Computed values

compound; case; functional; highest occupied level of the slab relative to the vacuum level after the reaction and removal of any gaseous product [eV]; lowest unoccupied eigenvalue of the final-state slab (E_vac = 0, any gas-phase product removed) [eV]; change in slab dipole per cell along the outward normal from before to after the step, once any volatile product has left [e Å]
hydroxylated α-cristobalite SiO2(101) (single silanols, 4.9 OH/nm²); "reaction O-SnCl3* + H2O → O-SnCl2(OH)* + HCl (co-reactant's ligand exchange; following O-H* + SnCl4 → O-SnCl3* + HCl; the grafted Sn is bonded to one O of the surface), in-plane supercell area of 1.63 nm²"; r²SCAN+rVV10; -8.11; -3.61; 0.18